First-principles data

compound & symmetry & method & remark & result & observed \\
\hline
ordered Cd₀.₅Zn₀.₅I₁.₅Br₀.₅ & P1 & HSE06+D3(BJ) & doubtful & m_h* (harmonic average over directions) 0.703 m_0 & - \\
Ba₂OBrI & C2/m & SevenNet-l3i5 (machine-learned potential) & - & wavenumber of the lowest-lying optical phonon at the Brillouin zone centre (negative if imaginary) 29.93 cm⁻¹ & - \\
BaSi₂ & P6₃mc & DFT-HSE06 & doubtful: it includes the strain energy of another functional's geometry & heat of formation -0.3 eV per atom & BaSi2 (Pnma): formation enthalpy = -36.6 kcal/mol (298 K) \\
Hf3Se4Te2 & P-3m1 & rev-vdW-DF2 & - & D(E) averaged from about 0.2 eV below to about 0.2 eV above E_F 0.188 states/eV per atom & - \\